Calculated properties

Sc (P63/mmc), extrinsic stacking fault on (0001)
functional: DFT (r2SCAN)
remark: rough
expansion normal to the fault plane: 0.17 Å

the aqueous cleavage of the Si-O bond of Si(SiH3)3-OH (a cluster model of silicon) by H3PO4, 3 further explicit waters, etchant at 1 mol/L, direct path with no adduct
functional: B3LYP-D4/C-PCM
remark: this method missed its lab check
ΔG at 25 °C from the lower to the upper of the two points defining the ωB97M-V barrier: 64.3 kJ mol⁻¹

Pca2₁ ZrO2 with Gd on 6.25% and Nb on 6.25% of the cation sites, zero stress, one Zr28Gd2Nb2O64 SQS supercell, coherent switching path through the t-phase
functional: DFT (r2SCAN)
remark: not checked against measurements
polarisation switching barrier: 27.1 meV per formula unit
energy difference between the reversed and initial states at fixed dopant positions: -3.8 meV per formula unit
half the switched polarization along c: 50.5 μC/cm2

AlN (wurtzite), B content 4.17% and Lu content 4.17% of cation sites, unstressed, disorder represented by a single Al44B2Lu2N48 quasirandom cell
functional: DFT (LDA)
remark: the same calculation in r2SCAN+rVV10 missed its lab check
electromechanical coupling factor kt²: 8.0 %

WI3 adsorbed on the W(110) surface
functional: r2SCAN+rVV10//rev-vdW-DF2
remark: the same calculation in rev-vdW-DF2 missed its lab check; a bond is so stretched that an adsorbate may be little more than its pieces; some starts fell apart, so it may be short-lived
adsorption energy (negative values indicate binding): -7.72 eV
formation energy referenced to solid W and gas-phase HI and H2: -6.10 eV

Ga2O3 (amorphous), Ga atom (neighbours O at 1.83, 1.86 and 1.91 Å; nearest metal Ga at 2.74 Å; 1.73 Å from the defect) with the most spin in its sphere at an O vacancy (charge +1; the missing O was bonded to 3 Ga; nearest metals Ga at 1.7 Å, Ga at 1.7 Å, Ga at 1.8 Å, Ga at 3.7 Å and Ga at 3.7 Å)
functional: HSE06 on r2SCAN geometries
remark: not checked against measurements; a learned potential made the glass; this method's Ga and In couplings were 30 to 70% too small in two measured radicals; the isotropic part lacks core polarization; this form is never the stable one in HSE06
isotropic ⁶⁹Ga hyperfine interaction A_iso: 1482 MHz
smallest-magnitude principal value of the ⁶⁹Ga hyperfine tensor: 1417 MHz
principal ⁶⁹Ga hyperfine coupling constant of intermediate magnitude: 1420 MHz
largest-magnitude principal value of the ⁶⁹Ga hyperfine tensor: 1608 MHz

α-quartz SiO2 (P3_221, No. 154), Au-on-Si substitution (AuSi), charge -2, spin 1/2, about C1 symmetry, nucleus: O with 2 Si at 1.59 to 1.64 Å, 4.73 Å from the atom with the most spin
functional: PBEsol on HSE06 geometries
isotropic ¹⁷O hyperfine constant A_iso: -9.34 MHz
anisotropic ¹⁷O hyperfine coupling constant b (A∥ = a + 2b): -1.21 MHz
¹⁷O CQ: -5.05 MHz
spin density integrated over the atom's Voronoi cell: 0.008 electrons

oxygen vacancy near the a-HfO2/a-InGaZnO4 interface, 3.3 Å deep in the a-HfO2 layer measured from interface 2, bonded to 4 Hf
functional: hybrid DFT (HSE06)
remark: one site in one model; shallow levels aren't counted; a lower structure may be missing
thermodynamically stable charge state for all Fermi levels in the gap of amorphous InGaZnO4: 2 e

free-standing TiO2 in the rutile structure (P42/mnm, (001) slab, thickness = 10 cation layers), εxx = εyy = +2%, clean slab
functional: r2SCAN+rVV10
remark: not checked against measurements
⟨d_bond⟩ in cation layer 7 from the higher-E_vac face: 1.942 Å
⟨d_bond⟩ in cation layer 8 from the higher-E_vac face: 1.927 Å
⟨d_bond⟩ in cation layer 9 from the higher-E_vac face: 1.936 Å
⟨d_bond⟩ in cation layer 10 from the higher-E_vac face: 1.825 Å

pristine rutile SnO2(110) after adsorption of 7.0 HCl/nm², 1.29 nm² slab cell
functional: r2SCAN+rVV10
remark: a rebuilt layer, which a real surface needn't reach; sensitive to the slab's thickness
E_vac(modified) − E_vac(unmodified), each relative to the potential deep in the slab: 0.36 eV

GeH(GeH3)(OH)-H + HO2⁻ reaction (aqueous Ge–H oxidation, Ge cluster model), 1 M etchant, +3 explicit H2O, multi-step oxidation
functional: PBE0-D3(BJ)/SMD//B3LYP-D4
remark: this method missed its lab check; the change with temperature is unreliable; ωB97M-V's barriers for Ge and SiGe are far above those from measured etch rates
log10 of the Eyring rate constant per bond (s⁻¹) at 80 °C and 1 M etchant: -3.2

yttrium- and scandium-doped Pca2_1 HfO2 with the two dopants on 6.25% and 6.25% of the cation sites respectively and 3.12% of the O sites vacant for charge compensation, zero stress, one Hf28Y2Sc2O62 SQS supercell, coherent switching path through the t-phase
functional: DFT (LDA)
remark: not checked against measurements
polarisation switching barrier: 35.9 meV per formula unit
energy difference between the reversed and initial states at fixed dopant positions: 17.5 meV per formula unit
half the switched polarization along c: 46.9 μC/cm2